DFT results

Crystal; Space group; Method; Color coordinate L*; Redness (a*); Colour coordinate b*; CIELAB chroma
CaHfBi2; R-3m; r²SCAN+rVV10; 65; 7; -4; 8
Hf4AgAu; P4/mmm; r²SCAN; 76; 0.00; -1; 1
LaRhPdAs2; P4/nmm; r²SCAN; 67; 5; -4; 6
Y2ScTe3; Immm; r²SCAN+rVV10; 52; 33; 10; 34
LaIr; Cmcm; r²SCAN; 83; -1; 2; 2
MgHf2Nb; P4/mmm; r²SCAN; 76; -1; 3; 3
TiMoS3; P21/m; r²SCAN; 65; 0.00; -2; 2
ScZn5; P6/mmm; r²SCAN; 77; 0.00; 2; 2
TiNbPdZn; P4mm; r²SCAN; 81; 1; 4; 4
BaMgPdSn2; P4/nmm; r²SCAN; 71; -1; 3; 3
YZn6Ga2; P4/mmm; r²SCAN; 84; 4; 2; 5
La2Pt3Cu; Fmmm; r²SCAN; 77; -3; -1; 3
BaMg2Sn2; I4/mmm; r²SCAN; 77; -1; 3; 3
ScCuZn; P-6m2; r²SCAN; 79; 9; 7; 12
Sc2GaAlC; P4/mmm; r²SCAN; 77; 1; 2; 2
CaPdCu4; P-6m2; r²SCAN; 80; 3; 6; 6
CaSn3; P4mm; r²SCAN; 92; -1; 3; 3
CsTl2ZrBr8; P2/m; r²SCAN+rVV10; 41; 0.00; -10; 10
Pt3Zn3Ga; R-3m; r²SCAN; 82; 4; 14; 15
BaAu2Bi2; P2_1/m; r²SCAN+rVV10; 75; 2; -4; 4
Cu2Ag8In; C2/m; r²SCAN; 93; 0.00; 20; 20
Na6AgBr8; Fm-3m; r²SCAN+rVV10; 27; 8; -9; 12
Y2SnN; R-3m; r²SCAN; 77; 1; -1; 1
CaLaY2As4; P2/m; r²SCAN+rVV10; 59; 2; -1; 2
NiPd3Sn2; Ibam; r²SCAN; 81; -2; 8; 8
Pt5GaSi; P4/mmm; r²SCAN; 82; 1; -1; 2
ordered Ta0.5Nb0.5W2Mo; P-4m2; r²SCAN; 78; 2; 0.00; 2
TaW; C2/m; r²SCAN; 78; 1; 2; 3
AcSbS; P4/nmm; r²SCAN+rVV10; 68; 10; 12; 16
NbRh5Pt6; Immm; r²SCAN; 88; 0.00; 0.00; 0.00
LaCrAs2; R-3m; r²SCAN; 73; 2; 2; 2
Mg5ZrAg6; Immm; r²SCAN; 87; 2; -1; 2